{"formula": "CdSnO2", "sg": "P4mm", "xc": "PBEsol+D3(BJ)", "ΔE_f [eV atom⁻¹]": -1.06}
{"formula": "ZrTiO₄ (zirconium titanium oxide)", "sg": "P4̄m2, No. 115", "xc": "PW91", "ΔE_f [eV atom⁻¹]": -3.21, "experimental value": "ZrTiO4 (Pbcn): formation enthalpy = -3.4964 eV/atom (298 K)"}
{"formula": "Sn₃S₄Se₂", "sg": "P3̄m1, No. 164", "xc": "LDA", "remark": "doubtful: it includes the strain energy of another functional's geometry", "ΔE_f [eV atom⁻¹]": -0.43}
{"formula": "ZrGeSiO6", "sg": "P2", "xc": "PBE", "ΔE_f [eV atom⁻¹]": -2.39}
{"formula": "SnSi₅C₃Ge₃", "sg": "P3m1, No. 156", "xc": "PBE", "ΔE_f [eV atom⁻¹]": 0.39}
{"formula": "Li₂Fe₃NbO₈ (lithium iron niobium oxide)", "sg": "Cc, No. 9", "xc": "PBE+U", "ΔE_f [eV atom⁻¹]": -2.20}
{"formula": "PbRuO4", "sg": "Cmmm", "xc": "vdW-DF-cx", "ΔE_f [eV atom⁻¹]": -0.96}
{"formula": "Ta₄Ge₃C", "sg": "Pm, No. 6", "xc": "PET-OMAD-S (machine-learned potential)", "ΔE_f [eV atom⁻¹]": 0.12}
{"formula": "InGaZnO₄ (indium gallium zinc oxide)", "sg": "R3m, No. 160", "xc": "PBE", "ΔE_f [eV atom⁻¹]": -1.64}
{"formula": "SrCaAu4As4", "sg": "C2/m", "xc": "rSCAN", "remark": "doubtful: it includes the strain energy of another functional's geometry", "ΔE_f [eV atom⁻¹]": -0.52}
{"formula": "Si3Ge2Sn", "sg": "Imm2", "xc": "LAK", "remark": "doubtful: it includes the strain energy of another functional's geometry", "ΔE_f [eV atom⁻¹]": 0.12}
{"formula": "La₄S₃Te₃", "sg": "R3m, No. 160", "xc": "r2SCAN+rVV10", "ΔE_f [eV atom⁻¹]": -2.01}